Computed values

crystal	symmetry	system	method	remark	result	experiment
zinc-blende GaP	F-43m	Si on Ga's site	G₀W₀@r2SCAN + r2SCAN relaxation energies	not converged with the cell's size; not checked against measurements	trap level E_t − E_v (1+/0) 2.19 eV	GaP (zincblende, F-43m): defect level below the conduction band = 0.082 eV (for Si, donor, Ga site)
reaction CHCHCCCHCH* → CHCHCCCH* + CH* on Si-terminated IrSi(011) (axes b < a < c)	-	-	optB88-vdW//rev-vdW-DF2	not checked against measurements	Δ_rE for separately adsorbed species 1.28 eV	-
Si	-	defect pair of a substitutional B atom and a substitutional Pt atom, charge 0, spin 1/2, about C3v symmetry, nucleus: Si with 3 Si at 2.37 to 2.39 Å and 1 Pt at 2.38 Å, 3.9 Å from the atom with the most spin, mean of 3 alike	HSE06	the isotropic part lacks core polarization	²⁹Si principal hyperfine coupling constant (smallest in magnitude) -9.55 MHz; ²⁹Si hyperfine parameter A_2 (principal values ordered by magnitude) -11.2 MHz; ²⁹Si A-tensor eigenvalue of greatest magnitude -19.2 MHz	-
Er-doped tetragonal (P42/nmc) Hf0.5Zr0.5O2 with Er on 6.25% of cation sites and compensating vacancies on 1.56% of O sites	-	+2% biaxial strain relative to the polar phase's (111) plane, lowest-energy orientation for this phase, one Hf15Zr15Er2O63 SQS cell	r²SCAN	the same calculation in r2SCAN+rVV10 missed its lab check; the tetragonal cell is distorted, and is tetragonal only on average; functionals disagree widely	average clamped static dielectric constant 35.1; static ε^S_33 in the film frame, fourfold axis at ~55° to the film normal 29.6; smallest principal static relative permittivity, strain-clamped 20.0; middle eigenvalue of the static dielectric tensor at fixed strain 36.4; ε_max^S (static, largest principal value) 48.7	-
one palladium atom on an unsupported 1H-phase WSe2 monolayer with one selenium vacancy on the upper side	-	-	RPBE on r2SCAN+rVV10 geometries	not checked against measurements	through-layer migration barrier for an atom landing on the upper face, relative to its landing site 5.22 eV; permeation barrier through the sheet from the lower side, relative to the adsorption site where the atom lands 3.06 eV	-
bare Cu(111)	-	reaction Ta(NMe2)5 → Ta(NMe2)4* + NMe2* (Ta(NMe2)5 = pentakis(dimethylamido)tantalum) at a full inhibitor layer of butanethiol (bound by BuSH → C4H9S* + ½ H2; 6.1 per nm²), 1.48 nm² cell	r2SCAN+rVV10	not checked against measurements; a product has no bond to the surface, and might desorb; a surface atom is drawn up, over an unknown barrier	reaction energy before product desorption, relative to the separated reactants 2.50 eV	-
bare Ru(0001) slab	-	surface Ru atom (bonded to 9 Ru, and to F of the adsorbate; level with the adsorbate-free surface's top heavy atom) beside intact adsorbed CH3F, coverage 0.99 × 10¹⁴ cm⁻²	RPBE ΔSCF on r2SCAN+rVV10 geometries	its lab check passed, but had no case like this	binding energy of the Ru 3d5/2 photoemission line (zero at the Fermi level, calibrated using one measured line) 279.73 eV; Ru 3d5/2 chemical shift referenced to the substrate's own Ru 3d5/2 line -0.27 eV	-
oxygen vacancy in amorphous mixed In–Ga oxide, metal ratio In:Ga = 1:5	-	mean over 14 sites with 3 Ga around the O site, Fermi level at the conduction band minimum, against ½O2	HSE06	a learned potential made the glass; not checked against measurements	ΔE_f (charge +2) 4.14 eV	-
monoclinic CuZr2	C2/m	structure optimized with r2SCAN, axes chosen so that a > c > b	HSE06 + Boltzmann transport with a constant mean free path	the same calculation in r2SCAN missed its lab check; the mean Hall coefficient's sign depends on the scattering that is assumed	orientationally averaged weak-field ordinary Hall coefficient at 295 K 0.079 ×10⁻¹⁰ m³/C	-
H⁻ production by DEA to gas-phase TiH2Cl2 with TiHCl2 as the neutral fragment	-	-	PBE0-D3(BJ)//ωB97X-D3(BJ)	not checked against measurements	thermochemical reaction threshold ΔE(0 K) 1.51 eV	-
initially bare Mo(110), after adsorbing 28.6 H per nm²	-	0.84 nm² cell	RPBE//r2SCAN+rVV10	a rebuilt layer, which a real surface needn't reach; r2SCAN+rVV10 missed its lab check on level shifts	work function (WF) 4.93 eV; Δφ vs. the unmodified surface 0.55 eV	-
cubic Al3Sc (110)	Pm-3m	outer planes as cut: Al2/AlSc/Al2/AlSc at depths of 0.0/1.4/2.9/4.3 Å	r2SCAN+rVV10//rev-vdW-DF2	not checked against measurements	E_surf (at mid-range chemical potentials) 1.63 J/m²	-